First-principles data

r²SCAN gives interstitial tantalum (Ta_i) diffusion in bixbyite yttrium(III) oxide (path: the lowest for long-range travel, charge +2) (remark: a change of spin could lower the barrier; the supercell may bias an open shell's anisotropy; not checked against measurements) a lowest principal component of the activation elastic dipole tensor, transition state minus the orientation average of the ground state (positive if the crystal expands) of -12.6 eV, a middle eigenvalue of ΔP = P_saddle − ⟨P_ground state⟩, with ⟨ ⟩ the average over orientations (positive for lattice expansion) of -0.1 eV and a largest principal value of the saddle-point elastic dipole tensor relative to the orientationally averaged ground-state dipole tensor (positive for lattice expansion) of 14.3 eV.

r²SCAN predicts that interstitial copper (Cu_i) diffusion in tetragonal germanium oxide (path: the lowest for long-range travel along one line, charge +1) (remark: a rival form or path lies close; not checked against measurements) has a lowest principal component of the activation elastic dipole tensor, transition state minus the orientation average of the ground state (positive if the crystal expands) of -4.0 eV, a middle eigenvalue of ΔP = P_saddle − ⟨P_ground state⟩, with ⟨ ⟩ the average over orientations (positive for lattice expansion) of -1.3 eV and a largest principal value of the saddle-point elastic dipole tensor relative to the orientationally averaged ground-state dipole tensor (positive for lattice expansion) of 6.9 eV.

r²SCAN predicts that Sb migration by the interstitial mechanism in Si2N2O (space group Cmc21) (path: the lowest for long-range travel along one line, charge -1) (remark: a rival form or path lies close; not checked against measurements) has a lowest principal component of the activation elastic dipole tensor, transition state minus the orientation average of the ground state (positive if the crystal expands) of -2.9 eV, a middle eigenvalue of ΔP = P_saddle − ⟨P_ground state⟩, with ⟨ ⟩ the average over orientations (positive for lattice expansion) of 4.1 eV and a largest principal value of the saddle-point elastic dipole tensor relative to the orientationally averaged ground-state dipole tensor (positive for lattice expansion) of 18.4 eV.

HSE06 predicts that interstitial aluminum (Al_i) diffusion in zircon-type ZrSiO4 (path: the lowest for long-range travel along one line, charge +3) (remark: not checked against measurements) has a lowest principal component of the activation elastic dipole tensor, transition state minus the orientation average of the ground state (positive if the crystal expands) of 0.9 eV, a middle eigenvalue of ΔP = P_saddle − ⟨P_ground state⟩, with ⟨ ⟩ the average over orientations (positive for lattice expansion) of 4.1 eV and a largest principal value of the saddle-point elastic dipole tensor relative to the orientationally averaged ground-state dipole tensor (positive for lattice expansion) of 4.5 eV.

r²SCAN predicts that interstitial vanadium diffusion in boron nitride (space group #216) (path: the lowest for long-range travel, charge +2) (remark: a change of spin could lower the barrier; a rival form or path lies close; not checked against measurements) has a lowest principal component of the activation elastic dipole tensor, transition state minus the orientation average of the ground state (positive if the crystal expands) of -12.1 eV, a middle eigenvalue of ΔP = P_saddle − ⟨P_ground state⟩, with ⟨ ⟩ the average over orientations (positive for lattice expansion) of -2.4 eV and a largest principal value of the saddle-point elastic dipole tensor relative to the orientationally averaged ground-state dipole tensor (positive for lattice expansion) of 3.0 eV.

PBEsol predicts that Au migration by the interstitial mechanism in cubic BAs (space group F-43m) (path: the lowest for long-range travel, charge +1) (remark: not checked against measurements) has a lowest principal component of the activation elastic dipole tensor, transition state minus the orientation average of the ground state (positive if the crystal expands) of -8.3 eV, a middle eigenvalue of ΔP = P_saddle − ⟨P_ground state⟩, with ⟨ ⟩ the average over orientations (positive for lattice expansion) of 8.0 eV and a largest principal value of the saddle-point elastic dipole tensor relative to the orientationally averaged ground-state dipole tensor (positive for lattice expansion) of 11.7 eV.